formula & space group & system & functional & remark & result \\
\hline
orthorhombic Hf0.5Zr0.5O2(100) on amorphous SiO2 & - & Hf atom (bonded to 6 O at 2.05 to 2.28 Å and 1 Si at 2.99 Å; 2.0 Å from the defect's centre; 1.4 Å into the orthorhombic Hf0.5Zr0.5O2 from the interface) at an O vacancy (charge 0; 0.3 Å into the orthorhombic Hf0.5Zr0.5O2 from the interface) in a stack & HSE06 ΔSCF & atoms' shifts narrowly missed their lab check; one small model of the interface; the alloy is an ordered stand-in; the frozen core made Hf's shifts 21% too large in test molecules & Hf 4f binding energy shift with respect to the same atom without the defect -0.16 eV \\
O interstitial in a TaN(001)/amorphous HfO$_{2}$/TaN(001) stack with 4.8 additional O per nm² & - & 1.9 Å from the outermost atomic plane of the electrode at interface 2, 8.0×10¹³ cm⁻² & PBEsol & one site in one model; includes a wider rearrangement of the stack; not checked against measurements & E^f at E$_{F}$ of the metal electrode, vs. O$_{2}$ molecules -2.49 eV \\
bare TiN(100) & - & reaction Ru(PhEt)(Et-chd) → Ru(PhEt)* + Et-chd* (Ru(PhEt)(Et-chd) = (1-ethyl-1,4-cyclohexadiene)(ethylbenzene)ruthenium) at a full inhibitor layer of 3-hexyne (bound by hexyne → C6H9* + ½ H2; 2.8 per nm²), 1.78 nm² cell & rev-vdW-DF2//r2SCAN+rVV10 & not checked against measurements; from a constrained structure, not a true saddle & transition-state level, with the zero of energy at the separated reactants 3.50 eV; activation energy E$_{a}$ referenced to the adsorbed state 4.23 eV; E$_{TS}$(inhibited) − E$_{TS}$(uninhibited), each at its best site 3.11 eV \\
Al$_{2}$O$_{3}$ on In$_{0.5}$Ga$_{0.5}$As(001) (As-term.) & - & As atom (bonded to 2 Ga at 2.48 Å and 2 In at 2.63 to 2.70 Å; 3.6 Å from the defect's centre; 4.0 Å into the In0.5Ga0.5As from the interface) at O on As's site with added H (charge 0; 4.4 Å into the In0.5Ga0.5As from the interface) in a stack & r2SCAN ΔSCF on HSE06 geometries & atoms' shifts narrowly missed their lab check; one small model of the interface; the alloy is an ordered stand-in & As 3d XPS peak shift towards higher binding energy from the mean peak position inside defect-free In$_{0.5}$Ga$_{0.5}$As 0.01 eV \\
AlN (amorphous) & - & reaction Al-N + H2 → Al-H + H-N of one molecule with one Al-N bond, at one 2.06 Å bond picked as typical, with the attacked Al bonded to 4 N, and the leaving N to 5 Al at angles of 90°, 96°, 110° and 154° to the bond & PBE0-D3(BJ) on r2SCAN+rVV10 geometries & the same calculation in r2SCAN+rVV10 missed its lab check on reaction energies; a learned potential made the glass; other bonds change too; the search is unsure in glasses with a metal; the molecule falls apart with no barrier; includes a lasting rearrangement of the glass & reaction energy ΔE referenced to the isolated molecule and the bare glass, negative if favorable 1.11 eV \\
rutile stannic oxide & - & F interstitial migration, path: the lowest for long-range travel along one line, charge -1 & PBEsol & not checked against measurements & lowest eigenvalue of the saddle-point elastic dipole tensor relative to the orientation-averaged ground state (positive for lattice expansion) -2.3 eV; intermediate principal value of the saddle-point elastic dipole tensor relative to the orientation-averaged ground state (positive = expansive) 1.0 eV; largest eigenvalue of ΔP$_{ij}$ = P$_{ij}$(saddle) − ⟨P$_{ij}$(ground state)⟩ averaged over orientations (positive for lattice expansion) 3.8 eV \\
CH2C(C)C adsorbed on Ru(0001) & - & - & rev-vdW-DF2 & - & net charge of the adsorbed species by Bader analysis -1.06 e; work function shift on adsorption at 1 adsorbate per 1.02 nm² -0.20 eV; highest harmonic wavenumber of the adsorbate 3035 cm^-1 \\
clean (110) surface of molybdenum & - & Mo atom (in C12H11Mo; bonded to H and 9 C, and to 3 Mo of the surface) of reacted Mo(C6H6)2 (split into C12H11Mo (on Mo) and H (on Mo)), coverage = 0.89/nm2 & RPBE ΔSCF on r2SCAN+rVV10 geometries & not checked against measurements; other products may be lower; less sure for a transition metal in a compound & E$_{B}$(Mo 3d5/2) + Φ(adsorbate-free surface) − E$_{B}$(Mo 3d5/2 of Mo bonded to 12 C in gas-phase Mo(C$_{6}$H$_{6}$)$_{2}$) -0.07 eV \\
gaseous BCl & - & - & PBE0-D3(BJ) & - & μ 1.61 D; HOMO level -7.47 eV; computed HOMO–LUMO gap 5.53 eV; zero point energy 5.1 kJ/mol; molar entropy under standard conditions of pressure, 298 K 213 J/(mol K); harmonic ν̃ of the most intense IR band 844 cm^-1 \\
short-circuited Ir(001)/BaTiO$_{3}$(001)/Ir(001) capacitor with a tetragonal P4mm film & - & 17 cation planes thick, ending in TiO2, fcc Ir strained to fit the film, abrupt single-domain model, planes counted from the interface that the polarization points away from & r2SCAN+rVV10 & not checked against measurements & N(E$_{F}$) in cation plane 7 0.0033 per eV per cation; N(E$_{F}$) in cation plane 8 0.00012 per eV per cation; N(E$_{F}$) in cation plane 9 0.015 per eV per cation; N(E$_{F}$) in cation plane 10 0.00049 per eV per cation; N(E$_{F}$) in cation plane 11 0.062 per eV per cation; N(E$_{F}$) in cation plane 12 0.0015 per eV per cation \\
NH$_{2}$/NH-terminated amorphous Si$_{3}$N$_{4}$ (4.3 NH$_{2}$/nm², 4.3 NH/nm²) & - & full inhibitor layer of dichlorodimethylsilane (bound by SiMe2Cl2 + H* → SiC2H6Cl* + HCl), inhibitor coverage 2.6 nm⁻² (molecules), 1.16 nm² cell & r2SCAN+rVV10 & this method missed its lab check on layers' densities and losses; one patch of a glass that a learned potential made; the slab has a lower form & mean energy of reaction per molecule 0.02 eV; reaction energy of re-inserting the least stable molecule into the layer 0.20 eV \\
amorphous indium gallium oxide with an atomic In:Ga ratio of 3:1 & - & O atom (neighbours Ga at 1.86 Å (which has 4 O), Ga at 1.88 Å (4 O), In at 2.43 Å (6 O)), melt-quench model no. 2, without defects & HSE06 ΔSCF on r2SCAN geometries & not checked against measurements; a learned potential made the glass & oxygen 1s core-level binding energy minus its mean value in the film without defects 0.26 eV \\
78.6° [110] (0 0 1)/($\bar{7}$ 7 2) ATGB in NiAl (CsCl structure) & - & - & r²SCAN & not checked against measurements & GBE 1.17 J m-2 \\
a-InGaZnO$_{4}$ & - & O atom (bonded to 3 In; 3.61 Å from the defect) at an O vacancy (charge +2; the missing O was bonded to 2 In and 1 Ga; nearest metals Ga at 2.4 Å, In at 2.5 Å, In at 2.5 Å, Ga at 3.0 Å and Zn at 3.1 Å) & r²SCAN & not checked against measurements; a learned potential made the glass; without the cell's charged background, about 0.2 eV higher per unit of positive charge; with the core hole its sign may differ & initial-state chemical shift of the O 1s binding energy from its mean in the defect-free film 0.25 eV; O 1s BE shift (initial state only, same atom, defective minus pristine) 0.11 eV \\
TiSi2 & Fddd & free-standing 0.64 nm thick (001) film, with a the shortest axis and c the longest, 3 atomic layers, with 5.1 N atoms/nm² adsorbed in an ordered layer on the top face, 300 K, current along [1-10] & RPBE on rescaled r2SCAN geometries & not checked against measurements & ballistic electrical conductance per unit transverse length 2.37 G₀/nm; ballistic Landauer conductance per cross-sectional area G/A 0.284 ×10¹⁵ S/m²; per-area ballistic conductance ratio (G/A)/(G/A)_bulk 0.464; CRTA conductivity divided by the bulk value at identical τ 0.215; ballistic conductance normalised by that of the bare film for the same transport direction 0.538 \\
gaseous MoCl3(NEt2) & - & name: trichloro(diethylamido)molybdenum & B2GP-PLYP-D3(BJ)//ωB97X-D3(BJ) & not checked against measurements; spin-contaminated & first vertical ionization energy 7.96 eV; adiabatic ionization energy (AIE) 7.39 eV \\
quartz (silicon dioxide) & P3$_{2}$21 & Cu at the Si position ($\mathrm{Cu_{Si}}$), charge -2, spin 1/2, about C2 symmetry, nucleus: O with 2 Si at 1.59 to 1.64 Å, 4.37 Å from the atom with the most spin, mean of 2 alike & HSE06 & - & ¹⁷O A-tensor eigenvalue of smallest magnitude -1.95 MHz; intermediate-magnitude principal value of the ¹⁷O hyperfine tensor -2.01 MHz; oxygen-17 hyperfine interaction tensor eigenvalue farthest from zero -2.97 MHz; core contribution to the ¹⁷O Fermi contact term 0.15 MHz \\
alpha-quartz germanium oxide & - & missing Ge atom ($\mathrm{V_{Ge}}$), charge -2, atom: O with 1 O at 1.48 Å and 1 Ge at 1.82 Å, part of the defect & r2SCAN ΔSCF & such values missed their lab check & initial-state O 1s binding-energy shift with respect to the pristine crystal 0.44 eV \\
amorphous In-Ga-Zn oxide (In:Ga:Zn = 1:4:1) & - & - & r²SCAN & a learned potential made the glass; not checked against measurements & average electron effective mass 0.265 m_e \\
cobalt monosilicide (CoSi) & P2$_{1}$3 & one F atom captured by the Si monovacancy, F coordinated by 6 Co and 3 Si & r²SCAN & rough, from a coarse k-mesh & relaxation volume 2.3 Å3 \\
the aqueous cleavage of the Ge-Si bond of Ge(OH)3-SiH3 (a cluster model of SiGe) by HF2⁻ & - & 3 further explicit waters, etchant at 1 mol/L, associative path & ωB97M-V/SMD//B3LYP-D4 & this method missed its lab check; ωB97M-V's barriers for Ge and SiGe are far above those from measured etch rates & overall free-energy barrier ΔG‡ (25 °C, largest climb from the reactants or any earlier minimum) 161.7 kJ/mol; base-10 logarithm of the per-bond Eyring rate in s⁻¹ at 25 °C and an etchant concentration of 1 mol L⁻¹ -15.5; log10 k$_{Eyring}$ (second order, per bond, k in L mol⁻¹ s⁻¹, dilute limit, 25 °C) -15.5 \\
reactant complex of the gas-phase ligand exchange Ru(Me-amd)2(CO)2 + BH3 → RuH(Me-amd)(CO)2 + BH2N(C(CH3)(NCH3))(CH3) & - & singlet; Me-amd: N,N'-dimethylacetamidinate & ωB97M-V//ωB97X-D3(BJ) & not checked against measurements & relative enthalpy ΔH at 298 K (isolated reactants taken as zero) -129.7 kJ/mol \\
amorphous silicon oxyfluoride (SiOF) whose F atomic fraction is 7% (represented by Si$_{36}$F$_{8}$O$_{68}$) & - & reaction Si-F + H2 → Si-H + HF of one molecule with one Si-F bond, for one typical Si–F bond of length 1.59 Å, with Si bound to 1 F and 3 O and the departing F bound to 1 Si & PBE0-D3(BJ) on r2SCAN+rVV10 geometries & not checked against measurements; the glass is a bond-switching model & energy of the pre-reaction complex relative to the gas-phase molecule and the bare glass -0.11 eV \\
CuAl2-type In$_{2}$Ag & - & grain-boundary-free, perfectly rough surfaces (p = 0), orientationally averaged & r2SCAN + SOC + a Boltzmann size-effect model & not checked against measurements; its bulk resistivity comes from a calculation that missed its lab check & line resistivity at 295 K (5 nm CD, aspect ratio 1) 32.8 μΩ cm; line resistivity at 295 K (10 nm CD, aspect ratio 1) 23.0 μΩ cm; line resistivity at 295 K (20 nm CD, aspect ratio 1) 18.1 μΩ cm; line resistivity at 295 K (50 nm CD, aspect ratio 1) 15.3 μΩ cm \\
loss of Cl⁻ from ZrClBr$_{2}$ on gas-phase electron attachment to leave neutral ZrBr$_{2}$ & - & - & PBE0-D3(BJ)//ωB97X-D3(BJ) & not checked against measurements & thermodynamic energy threshold E$_{thr}$ at 0 K 1.67 eV \\
amorphous Ti$_{42}$C$_{17}$N$_{41}$ with one added B atom & - & relaxed from the largest voids, site-averaged & PBEsol on r2SCAN geometries & the same calculation in r2SCAN missed its lab check; a learned potential made the glass; single hops understate the barrier to diffusion & energy barrier of the most facile single hop 1.27 eV; saddle-point solution energy of the lowest-barrier hop vs. bulk B 0.88 eV \\
alpha-BiLi & - & - & r2SCAN + Boltzmann transport with electron-phonon scattering & this method missed its lab check on Hall coefficients for a constant mean free path; so anisotropic that a polycrystal's value can lie far from the mean & low-field Hall coefficient R$_{0}$ for H ∥ a at T = 295 K 1.77 ×10⁻¹⁰ m³/C; normal Hall coefficient at 295 K in a weak magnetic field parallel to c (negative for n-type conduction) -0.091 ×10⁻¹⁰ m³/C; low-field ordinary Hall constant at 295 K, averaged over field directions (positive if hole-like) 1.15 ×10⁻¹⁰ m³/C; lattice-scattering-limited Hall mobility at 295 K based on averages over directions 9.5 cm²/Vs \\
iridium (Ir) & Fm$\bar{3}$m & migration of a substitutional Mo impurity atom into a neighboring V_Ir, jump vector (0, 0.5, 0.5) in fractional coordinates, jump length 2.72 Å & r²SCAN & not checked against measurements; not relaxed in its magnetic state & forward hop barrier 2.87 eV \\
wurtzite-structure GaN with 16.7% of its cation sites occupied by Y & - & (0001) epitaxial film, -3% biaxial strain, alloy modeled by one Ga$_{40}$Y$_{8}$N$_{48}$ SQS & HSE06 on r2SCAN+rVV10 geometries & this method missed its lab check & computed electronic band gap (counting any defect levels) 3.3 eV \\
a-In$_{2}$O$_{3}$ & - & O atom (bonded to 3 In; 3.21 Å from the defect) at an O vacancy holding one H (charge +1; as H on metal; the missing O was bonded to 4 In; nearest metals In at 1.9 Å, In at 2.2 Å, In at 2.3 Å, In at 2.5 Å and In at 3.7 Å) & LAK on r2SCAN geometries & such values missed their lab check; a learned potential made the glass & ¹⁷O C_Q 4.10 MHz \\
1,2,4-triazole adsorbed on hydroxylated α-Al2O3(0001), with 15.3 bridging OH per nm² & - & coverage 0.73 × 10¹⁴ cm⁻², molecular state & ωB97M-V//r2SCAN+rVV10 & not checked against measurements & adsorption energy (negative if bound) -0.82 eV \\
SnF$_{2}$⁻ + NH$_{2}$ channel of dissociative attachment to SnF$_{2}$(NH$_{2}$) in the gas phase & - & - & CCSD(T)//ωB97X-D3(BJ) & not checked against measurements & thermodynamic energy threshold E$_{thr}$ at 0 K -0.05 eV \\